Calculated properties

Compound & Symmetry & Case & Functional & Remark & Result \\
\hline
Ir$_{4}$Zn$_{3}$Si & I4/mmm, no. 139 & - & r2SCAN+D3(BJ)+SOC & - & near-Fermi-level density of states (DOS, window half-width ≈ 0.4 eV) 0.300 states/eV per atom \\
FeBi$_{2}$O$_{6}$ & P4$_{2}$/mnm, no. 136 & Ti-for-Bi substitution ($\mathrm{Ti_{Bi}}$), 1 of 8 replaced & r2SCAN & - & near-Fermi-level density of states (DOS, window half-width ≈ 0.4 eV) 0.131 states/eV per atom; spin polarization P close to the Fermi level -26.06 %; net μ$_{spin}$ per cell 17.15 μB; largest local magnetic moment (spin contribution) 3.993 μB \\
Zr$_{2}$Co$_{2}$Al & P4/mbm, no. 127 & - & r2SCAN+rVV10 & - & heat of formation -0.3 eV per atom \\
MoIr2 & Cmcm & (010) surface, 14.3 Å film & r2SCAN & - & surface formation energy 3.4 J/m² \\
Rb2MgMnF6 & Fm-3m & - & PBEsol+DMFT & - & largest lasting magnetic moment of any d shell in the paramagnetic regime 4.918 μB; maximum instantaneous local moment of a d shell 4.926 μB \\
rocksaline MgMoN$_{2}$ & - & Ca-for-Mg substitution ($\mathrm{Ca_{Mg}}$), 1 of 8 replaced & r2SCAN & doubtful & substitution energy E$_{sub}$ 0.4 eV \\
HfTiSnS6 & Cm & sheet, 2 layers & r2SCAN & doubtful & ionization potential (IP) 6.7 eV \\
Ca$_{2}$Pt$_{2}$Ge & Fdd2, no. 43 & neutral Ge antisite on the Pt site ($\mathrm{Ge_{Pt}}$), 30-atom supercell & r2SCAN-L & - & near-Fermi-level density of states (DOS, window half-width ≈ 0.4 eV) 0.381 states/eV per atom \\
In$_{2}$Ga$_{2}$B$_{4}$AsP$_{7}$ & P1, no. 1 & - & PBEsol & - & mean nearest-neighbour distance of P 2.005 Å \\
IrRhCoAl$_{3}$ & P4mm, no. 99 & (110) slab, film 6.2 angstroms in thickness & HSEsol & doubtful & net magnetization 0.2 Bohr magnetons per atom \\
Ag2CoSn3Se8 & R-3m & neutral Sn vacancy, 28-atom cell, from the pure elements & r2SCAN & doubtful: it includes the strain energy of another functional's geometry & ΔE$_{f}$ 3.1 eV \\
In$_{2}$PAs & Cm, no. 8 & Si-for-In substitution ($\mathrm{Si_{In}}$) (site 1 of 8), 1 of 16 replaced & HSE06 & doubtful: it includes the strain energy of another functional's geometry & substitution energy E$_{sub}$ 1.5 eV \\